Computed values

α-cristobalite SiO$_{2}$(101) surface with 4.9 NH$_{2}$ groups per nm², etch step (*O)SiF3 + HCl(g) → *OH + SiClF3(g) (HCl breaking the last Si-O back bond; once the site has reacted with 2 HF), 1.63 nm² cell | rev-vdW-DF2//r2SCAN+rVV10 (remark: not checked against measurements; a proton is already shared or passed in the adsorbed state; the surface is metastable, as it has a lower form) | adsorption energy before reaction (negative if bound): -0.86 eV